Calculated properties

According to transition-state theory on r²SCAN+rVV10, HfCl4 adsorbed on a full inhibitor layer of 1-hexene (bound by BuCHCH2 → C6H11* + ½ H2; 4.4 per nm²), less one molecule per cell, on Ru(0001) (clean surface) (1.57 nm² cell) (remark: not checked against measurements; it binds more strongly between the inhibitors; rates may be too high at low temperature; with estimated vibrations) has an Arrhenius parameter Ea of molecular desorption at 250 °C of 0.62 eV, a log10 of the pre-exponential factor for molecular desorption in s⁻¹ at 250 °C of 16.5, a log10 of the rate constant for non-dissociative desorption in s⁻¹ at 150 °C of 9.0, a log10 of the rate constant for non-dissociative desorption in s⁻¹ at 250 °C of 10.5 and a log10 of the rate constant for non-dissociative desorption in s⁻¹ at 350 °C of 11.4. At the transition-state theory on rev-vdW-DF2//r²SCAN+rVV10 level, MoO2Cl2 adsorbed on hydroxyl-covered hexagonal La2O3(0001) (OH coverage 10.0 nm⁻²) (1.20 nm² cell) (remark: not checked against measurements; includes a surface proton's move; the slab has a lower form; the surface has many forms, and lower ones may exist) shows an Arrhenius parameter Ea of molecular desorption at 250 °C of 2.66 eV, a log10 of the rate constant for non-dissociative desorption in s⁻¹ at 150 °C of -12.8, a log10 of the rate constant for non-dissociative desorption in s⁻¹ at 250 °C of -6.8, a log10 of the rate constant for non-dissociative desorption in s⁻¹ at 350 °C of -2.6 and a log10 of the rate constant for non-dissociative desorption in s⁻¹ at 450 °C of 0.3. According to transition-state theory on HSE06-D3(BJ)//r²SCAN+rVV10, (cyclopentadienyl)tris(dimethylamido)zirconium adsorbed on a full inhibitor layer of (dimethylamino)trimethylsilane (bound by SiMe3(NMe2) + H* → SiC3H9* + C2H7N; 2.5 per nm²) on amorphous HfO2 with 6.7 OH/nm² (1.19 nm² cell) (remark: not checked against measurements; one patch of a glass that a learned potential made; with estimated vibrations) has an Arrhenius parameter Ea of molecular desorption at 250 °C of 0.78 eV, a log10 of the rate constant for non-dissociative desorption in s⁻¹ at 150 °C of 9.7, a log10 of the rate constant for non-dissociative desorption in s⁻¹ at 250 °C of 11.5 and a log10 of the rate constant for non-dissociative desorption in s⁻¹ at 350 °C of 12.7. According to transition-state theory on r²SCAN+rVV10, (1-ethyl-1,4-cyclohexadiene)(ethylbenzene)ruthenium adsorbed on bare C54 TiSi2(001) surface (1.57 nm² cell) (remark: not checked against measurements; the adsorbed molecule has a nearly broken bond; the slab has a lower form) has an Arrhenius parameter Ea of molecular desorption at 250 °C of 3.42 eV, a log10 of the pre-exponential factor for molecular desorption in s⁻¹ at 250 °C of 17.9, a log10 of the rate constant for non-dissociative desorption in s⁻¹ at 150 °C of -22.8, a log10 of the rate constant for non-dissociative desorption in s⁻¹ at 250 °C of -15.0, a log10 of the rate constant for non-dissociative desorption in s⁻¹ at 350 °C of -9.7 and a log10 of the rate constant for non-dissociative desorption in s⁻¹ at 450 °C of -5.9. At the transition-state theory on rev-vdW-DF2//r²SCAN+rVV10 level, bis(ethylcyclopentadienyl)ruthenium adsorbed on hydroxylated wurtzite ZnO(0001), with 5.6 bridging OH per nm² (1.08 nm² cell) (remark: not checked against measurements; the polar slab has an unscreened field) shows an Arrhenius parameter Ea of molecular desorption at 250 °C of 0.76 eV, a log10 of the rate constant for non-dissociative desorption in s⁻¹ at 150 °C of 8.7, a log10 of the rate constant for non-dissociative desorption in s⁻¹ at 250 °C of 10.4, a log10 of the rate constant for non-dissociative desorption in s⁻¹ at 350 °C of 11.6 and a log10 of the rate constant for non-dissociative desorption in s⁻¹ at 450 °C of 12.4. At the transition-state theory on r²SCAN+rVV10 level, bis(ethylcyclopentadienyl)ruthenium adsorbed on a full inhibitor layer of (dimethylamino)trimethylsilane (bound by SiMe3(NMe2) + H* → SiC3H9* + C2H7N; 2.5 per nm²) on amorphous Si2N2O with surface coverages of 1.7 nm⁻² for NH2, 3.4 nm⁻² for OH and 3.4 nm⁻² for NH (1.18 nm² cell) (remark: not checked against measurements; one patch of a glass that a learned potential made; the slab has a lower form; with estimated vibrations) shows an Arrhenius parameter Ea of molecular desorption at 250 °C of 0.56 eV, a log10 of the pre-exponential factor for molecular desorption in s⁻¹ at 250 °C of 18.2, a log10 of the rate constant for non-dissociative desorption in s⁻¹ at 150 °C of 11.5 and a log10 of the rate constant for non-dissociative desorption in s⁻¹ at 250 °C of 12.8. According to transition-state theory on rev-vdW-DF2//r²SCAN+rVV10, tricarbonyl(trimethylenemethane)ruthenium adsorbed on a full inhibitor layer of (dimethylamino)dimethyl(3,3,3-trifluoropropyl)silane (bound by SiMe2(C2H4CF3)(NMe2) + H* → SiC5H10F3* + C2H7N; 2.1 per nm²), less one molecule per cell, on amorphous SiO2 with 4.1 OH per nm² (1.45 nm² cell) (remark: not checked against measurements; one patch of a glass that a learned potential made; the slab has a lower form; with estimated vibrations) has an Arrhenius parameter Ea of molecular desorption at 250 °C of 0.48 eV, a log10 of the rate constant for non-dissociative desorption in s⁻¹ at 150 °C of 11.8 and a log10 of the rate constant for non-dissociative desorption in s⁻¹ at 250 °C of 12.9. At the transition-state theory on optB88-vdW//r²SCAN+rVV10 level, H2O adsorbed on a full inhibitor layer of butanal (bound by butanal → C4H7O* + ½ H2; 5.6 per nm²) on clean (100)-oriented TiN surface (1.78 nm² cell) (remark: r2SCAN+rVV10 missed its lab check on layers' densities and losses; includes a rearrangement of the surface) shows an Arrhenius parameter Ea of molecular desorption at 250 °C of 1.00 eV, a log10 of the rate constant for non-dissociative desorption in s⁻¹ at 150 °C of 5.0, a log10 of the rate constant for non-dissociative desorption in s⁻¹ at 250 °C of 7.3, a log10 of the rate constant for non-dissociative desorption in s⁻¹ at 350 °C of 8.9 and a log10 of the rate constant for non-dissociative desorption in s⁻¹ at 450 °C of 10.0. According to transition-state theory on rev-vdW-DF2//r²SCAN+rVV10, (cyclopentadienyl)indium adsorbed on a full inhibitor layer of (dimethylamino)trimethylsilane (bound by SiMe3(NMe2) → SiC5H14N* + ½ H2; 2.0 per nm²), less one molecule per cell, on Mo(110) (clean surface) (1.54 nm² cell) (remark: not checked against measurements; with estimated vibrations) has an Arrhenius parameter Ea of molecular desorption at 250 °C of 2.11 eV, a log10 of the rate constant for non-dissociative desorption in s⁻¹ at 150 °C of -7.7, a log10 of the rate constant for non-dissociative desorption in s⁻¹ at 250 °C of -2.8 and a log10 of the rate constant for non-dissociative desorption in s⁻¹ at 350 °C of 0.4. At the transition-state theory on r²SCAN+rVV10 level, bis(ethylcyclopentadienyl)ruthenium adsorbed on a full inhibitor layer of 1-hexene (bound by BuCHCH2 → C6H11* + ½ H2; 2.7 per nm²), less one molecule per cell, on Cu(111) (clean surface) (1.48 nm² cell) (remark: not checked against measurements; the inhibitors move aside, over an unknown barrier; with estimated vibrations) shows an Arrhenius parameter Ea of molecular desorption at 250 °C of 1.13 eV, a log10 of the pre-exponential factor for molecular desorption in s⁻¹ at 250 °C of 18.2, a log10 of the rate constant for non-dissociative desorption in s⁻¹ at 150 °C of 4.8, a log10 of the rate constant for non-dissociative desorption in s⁻¹ at 250 °C of 7.4 and a log10 of the rate constant for non-dissociative desorption in s⁻¹ at 350 °C of 9.1. At the transition-state theory on r²SCAN+rVV10 level, bis(cyclopentadienyl)ruthenium adsorbed on amorphous Si3N4 with 4.3 × 10¹⁴ F/cm² and 4.3 × 10¹⁴ NH/cm² (1.16 nm² cell) (remark: not checked against measurements; one patch of a glass that a learned potential made; the slab has a lower form) shows an Arrhenius parameter Ea of molecular desorption at 250 °C of 0.56 eV, a log10 of the pre-exponential factor for molecular desorption in s⁻¹ at 250 °C of 16.4, a log10 of the rate constant for non-dissociative desorption in s⁻¹ at 150 °C of 9.7, a log10 of the rate constant for non-dissociative desorption in s⁻¹ at 250 °C of 11.0, a log10 of the rate constant for non-dissociative desorption in s⁻¹ at 350 °C of 11.9 and a log10 of the rate constant for non-dissociative desorption in s⁻¹ at 450 °C of 12.5. According to transition-state theory on r²SCAN+rVV10, MoO2Br2 adsorbed on W(110) (clean surface) (1.13 nm² cell) (remark: a lower, reacted state exists) has an Arrhenius parameter Ea of molecular desorption at 250 °C of 5.53 eV, a log10 of the pre-exponential factor for molecular desorption in s⁻¹ at 250 °C of 18.4, a log10 of the rate constant for non-dissociative desorption in s⁻¹ at 150 °C of -47.6, a log10 of the rate constant for non-dissociative desorption in s⁻¹ at 250 °C of -34.9, a log10 of the rate constant for non-dissociative desorption in s⁻¹ at 350 °C of -26.4 and a log10 of the rate constant for non-dissociative desorption in s⁻¹ at 450 °C of -20.2. According to transition-state theory on optB88-vdW//r²SCAN+rVV10, bis(ethylcyclopentadienyl)ruthenium adsorbed on a full inhibitor layer of ethanol (bound by EtOH + OH* → C2H5O* + H2O; 3.4 per nm²), less one molecule per cell, on amorphous MoO3 slab with a surface OH density of 4.1 per nm², modeling the native oxide on molybdenum (1.46 nm² cell) (remark: not checked against measurements; one patch of a glass that a learned potential made; the adsorbed precursor is ionized, so this holds only at about one per cell; with estimated vibrations) has an Arrhenius parameter Ea of molecular desorption at 250 °C of 1.22 eV, a log10 of the rate constant for non-dissociative desorption in s⁻¹ at 150 °C of 3.7, a log10 of the rate constant for non-dissociative desorption in s⁻¹ at 250 °C of 6.5 and a log10 of the rate constant for non-dissociative desorption in s⁻¹ at 350 °C of 8.3. According to transition-state theory on optB88-vdW//r²SCAN+rVV10, tetrakis(dimethylamido)hafnium adsorbed on a full inhibitor layer of butanal (bound by butanal → C4H7O* + ½ H2; 5.4 per nm²), less one molecule per cell, on Pt(111) (clean surface) (1.67 nm² cell) (remark: not checked against measurements; the reference layer relaxed to a lower form; with estimated vibrations) has an Arrhenius parameter Ea of molecular desorption at 250 °C of 0.82 eV, a log10 of the rate constant for non-dissociative desorption in s⁻¹ at 150 °C of 9.3, a log10 of the rate constant for non-dissociative desorption in s⁻¹ at 250 °C of 11.2 and a log10 of the rate constant for non-dissociative desorption in s⁻¹ at 350 °C of 12.5. At the transition-state theory on rev-vdW-DF2//r²SCAN+rVV10 level, bis(ethylcyclopentadienyl)ruthenium adsorbed on a full inhibitor layer of aniline (bound by aniline → C6H6N* + H*; 2.7 per nm²) on clean a-Al2O3 surface (1.11 nm² cell) (remark: not checked against measurements; one patch of a glass that a learned potential made; with estimated vibrations) shows an Arrhenius parameter Ea of molecular desorption at 250 °C of 1.07 eV, a log10 of the rate constant for non-dissociative desorption in s⁻¹ at 150 °C of 5.5, a log10 of the rate constant for non-dissociative desorption in s⁻¹ at 250 °C of 8.0 and a log10 of the rate constant for non-dissociative desorption in s⁻¹ at 350 °C of 9.6. According to transition-state theory on r²SCAN+rVV10, MoO2Cl2 adsorbed on Si0.5Ge0.5(100), with OH on each dimer's Si and H on its Ge, on alternate sides of the row (1.22 nm² cell) (remark: not checked against measurements; a lower, reacted state exists; one random arrangement of the alloy) has an Arrhenius parameter Ea of molecular desorption at 250 °C of 0.81 eV, a log10 of the pre-exponential factor for molecular desorption in s⁻¹ at 250 °C of 17.7, a log10 of the rate constant for non-dissociative desorption in s⁻¹ at 150 °C of 8.0, a log10 of the rate constant for non-dissociative desorption in s⁻¹ at 250 °C of 9.8, a log10 of the rate constant for non-dissociative desorption in s⁻¹ at 350 °C of 11.1 and a log10 of the rate constant for non-dissociative desorption in s⁻¹ at 450 °C of 12.0.